First-principles data

(101)-oriented alpha-cristobalite SiO2 with 4.9 Q3 Si-OH surface sites per nm², band of the torsion of OH bonded to Si (one mode per cell) at the reacting site before the step O-HfBr3* + NH3 → O-HfBr2(NH2)* + HBr (earlier: HfBr4 binds at O-H and loses Br as HBr), cell area 1.6 nm² by HSE06-D3(BJ) (remark: such values missed their lab check in r2SCAN+rVV10) → harmonic wavenumber 488 cm-1